First-principles data

When a-AsTeSe (atomic ratio As:Te:Se = 50:36:14) is calculated with r2SCAN (remark: a learned potential made the glass), the static relative permittivity is 16.9.

We ran r2SCAN+rVV10 on a-Hf–Si–O–N (24.6 at.% Hf, 13.2 at.% Si, 35.5 at.% O and 26.7 at.% N) (remark: a learned potential made the glass) and found that its material density is 7.653 g cm⁻³, its Young modulus is 151 GPa, its mean coordination of the cations is 5.28, its mean bond length ⟨d⟩ is 2.019 Å and its formation energy E_f is -2.55 eV/atom.

We ran r2SCAN with HSE06's shift on amorphous In83Si17 oxide (remark: a learned potential made the glass) and found that its refractive index n at λ = 633 nm is 2.011.

When amorphous N52Si48 at 2.982 g/cm³ is calculated with r2SCAN with HSE06's shift (remark: a learned potential made the glass; this method failed a lab check: refractive index), the refractive index n at λ = 633 nm is 2.333.

When a-Ge–Pb–O (28.6 at.% Ge, 7.1 at.% Pb and 64.3 at.% O) is calculated with r2SCAN with HSE06's shift (remark: a learned potential made the glass), the theoretical optical band gap E_g from the Tauc plot is 4.20 eV and the refractive index n at λ = 633 nm is 1.843.

When a-InAsSbSe (atomic ratio In:As:Sb:Se = 14:20:21:45) is calculated with r2SCAN with HSE06's shift (remark: a learned potential made the glass), the refractive index n at λ = 1550 nm is 3.618.

We ran r2SCAN+rVV10 on a-Ti–Hf–Al–O (13.9 at.% Ti, 12.2 at.% Hf, 8.7 at.% Al and 65.2 at.% O) (remark: a learned potential made the glass) and found that its material density is 5.794 g cm⁻³, its Young modulus is 133 GPa, its mean coordination of the cations is 5.61, its mean bond length ⟨d⟩ is 1.976 Å and its formation energy E_f is -3.43 eV/atom.

We ran r2SCAN on amorphous Zr76La24 oxide (remark: a learned potential made the glass) and found that its static relative permittivity is 22.5.

We ran r2SCAN+D3 on a-GaGeSeS (atomic ratio Ga:Ge:Se:S = 15:24:52.5:8.5) (remark: a learned potential made the glass) and found that its energy of formation is -0.347 eV/atom.

When a-Ge–Ga–Zn–O (23.1 at.% Ge, 9 at.% Ga, 4 at.% Zn and 63.8 at.% O) is calculated with r2SCAN+rVV10 (remark: a learned potential made the glass), the material density is 4.457 g cm⁻³, the Young modulus is 67.1 GPa, the mean coordination of the cations is 4.32, the mean bond length ⟨d⟩ is 1.825 Å and the formation energy E_f is -1.75 eV/atom.

We ran r2SCAN with HSE06's shift on a-GeAsTeSe (atomic ratio Ge:As:Te:Se = 14:17:12:57) (remark: a learned potential made the glass) and found that its refractive index n at λ = 1550 nm is 2.853.

When a-Al–Sc–Hf–O (23.3 at.% Al, 13.4 at.% Sc, 2.8 at.% Hf and 60.6 at.% O) is calculated with r2SCAN+rVV10 (remark: a learned potential made the glass), the material density is 3.984 g cm⁻³, the Young modulus is 145 GPa, the mean coordination of the cations is 5.18, the mean bond length ⟨d⟩ is 1.958 Å and the formation energy E_f is -3.45 eV/atom.

When amorphous Al44Y23Hf19Si14 oxide is calculated with r2SCAN with HSE06's shift (remark: a learned potential made the glass), the theoretical optical band gap E_g from the Tauc plot is 5.99 eV and the refractive index n at λ = 633 nm is 1.802.

We ran r2SCAN+rVV10 on a-SnGeTe (atomic ratio Sn:Ge:Te = 13:32:55) (remark: a learned potential made the glass) and found that its material density is 5.697 g cm⁻³, its Young modulus is 27.3 GPa, its mean coordination number is 2.97, its mean bond length ⟨d⟩ is 2.802 Å and its formation energy E_f is -0.00172 eV/atom.

When amorphous Ge30Sb20Te50 is calculated with r2SCAN+rVV10 (remark: a learned potential made the glass), the material density is 5.731 g cm⁻³, the Young modulus is 27.5 GPa, the mean coordination number is 2.91, the mean bond length ⟨d⟩ is 2.786 Å and the formation energy E_f is 0.0485 eV/atom.

When a-SbSeS (atomic ratio Sb:Se:S = 49:10:41) is calculated with r2SCAN with HSE06's shift (remark: a learned potential made the glass; this method failed a lab check: Tauc gap, between like materials), the theoretical optical band gap E_g from the Tauc plot is 0.982 eV.

When a-Ti–Ta–O (16 at.% Ti, 14.8 at.% Ta and 69.1 at.% O) is calculated with r2SCAN with HSE06's shift (remark: a learned potential made the glass), the theoretical optical band gap E_g from the Tauc plot is 4.20 eV and the refractive index n at λ = 633 nm is 2.253.

We ran r2SCAN with HSE06's shift on a-AsSbSeS (atomic ratio As:Sb:Se:S = 18:31:10:41) (remark: a learned potential made the glass; this method failed a lab check: Tauc gap, between like materials) and found that its theoretical optical band gap E_g from the Tauc plot is 1.45 eV.

We ran r2SCAN on amorphous Co46Fe37B17 (remark: a learned potential made the glass) and found that its material density is 7.942 g cm⁻³, its mean coordination number is 12.3, its mean bond length ⟨d⟩ is 2.460 Å and its formation energy E_f is 0.0154 eV/atom.

When a-Ge–Pb–La–Ti–O (24.2 at.% Ge, 5 at.% Pb, 3.6 at.% La, 2.8 at.% Ti and 64.4 at.% O) is calculated with r2SCAN+rVV10 (remark: a learned potential made the glass), the material density is 4.961 g cm⁻³, the Young modulus is 55.6 GPa, the mean coordination of the cations is 4.84, the mean bond length ⟨d⟩ is 2.031 Å and the formation energy E_f is -2.04 eV/atom.

When a-La–Ti–Nb–O (17.2 at.% La, 11.2 at.% Ti, 6.7 at.% Nb and 64.9 at.% O) is calculated with r2SCAN (remark: a learned potential made the glass), the static relative permittivity is 25.0.

We ran r2SCAN with HSE06's shift on a-GeSbSe (atomic ratio Ge:Sb:Se = 19:27:54) (remark: a learned potential made the glass; this method failed a lab check: Tauc gap, between like materials) and found that its theoretical optical band gap E_g from the Tauc plot is 1.04 eV.

We ran r2SCAN on a-La–Al–O–N (25.5 at.% La, 16.3 at.% Al, 49.5 at.% O and 8.7 at.% N) (remark: a learned potential made the glass) and found that its static relative permittivity is 21.9.

When amorphous Sb11As10Ge9Se70 is calculated with r2SCAN with HSE06's shift (remark: a learned potential made the glass), the refractive index n at λ = 1550 nm is 2.807.

We ran r2SCAN with HSE06's shift on a-Ta–Mg–O (23.6 at.% Ta, 8.7 at.% Mg and 67.7 at.% O) (remark: a learned potential made the glass) and found that its theoretical optical band gap E_g from the Tauc plot is 4.73 eV and its refractive index n at λ = 633 nm is 2.038.

We ran r2SCAN with HSE06's shift on a-Al–Si–O–N (27.6 at.% Al, 12.4 at.% Si, 47.4 at.% O and 12.6 at.% N) (remark: a learned potential made the glass) and found that its theoretical optical band gap E_g from the Tauc plot is 5.33 eV and its refractive index n at λ = 633 nm is 1.726.

When a-Sn–In–Zr–O (15.6 at.% Sn, 13.1 at.% In, 6.7 at.% Zr and 64.5 at.% O) is calculated with r2SCAN (remark: a learned potential made the glass), the static relative permittivity is 17.4.

We ran r2SCAN on a-Y–Nb–O (22.4 at.% Y, 12.6 at.% Nb and 65 at.% O) (remark: a learned potential made the glass) and found that its static relative permittivity is 23.4.

When a-P–Si–Zn–Ba–O (11 at.% P, 9.9 at.% Si, 9.2 at.% Zn, 6.6 at.% Ba and 63.2 at.% O) is calculated with r2SCAN with HSE06's shift (remark: a learned potential made the glass), the theoretical optical band gap E_g from the Tauc plot is 5.68 eV and the refractive index n at λ = 633 nm is 1.615.

We ran r2SCAN on a-GeAsSe (atomic ratio Ge:As:Se = 37:17:46) (remark: a learned potential made the glass) and found that its static relative permittivity is 14.2.

When amorphous Ge42As13Te45 is calculated with r2SCAN+rVV10 (remark: a learned potential made the glass), the material density is 5.387 g cm⁻³, the Young modulus is 29.0 GPa, the mean coordination number is 2.99, the mean bond length ⟨d⟩ is 2.635 Å and the formation energy E_f is 0.0735 eV/atom.

When a-Hf–Al–Zr–Ba–O (21.1 at.% Hf, 5.6 at.% Al, 5.6 at.% Zr, 2.8 at.% Ba and 64.8 at.% O) is calculated with r2SCAN+rVV10 (remark: a learned potential made the glass), the material density is 7.521 g cm⁻³, the Young modulus is 130 GPa, the mean coordination of the cations is 6.25, the mean bond length ⟨d⟩ is 2.154 Å and the formation energy E_f is -3.62 eV/atom.